First-principles data

- TaRuN (tantalum ruthenium nitride) in P4/nmm, neutral vacant Ru site (Va(Ru)), 24-atom simulation cell: PBE DOS near EF (about ±0.4 eV) 0.586 states/eV per atom